According to r2SCAN, an O atom (bonded to 1 In, 1 Ga and 1 Zn at 1.82 to 2.08 Å) in amorphous InGaZnO4 with a low mass density of 5.53 g cm⁻³ (no defects, quench #7) (remark: such values missed their lab check; a learned potential made the glass; the sign means little, as η is near 1) has an oxygen-17 quadrupolar coupling C_Q of -4.48 MHz and a η (EFG) of 0.94.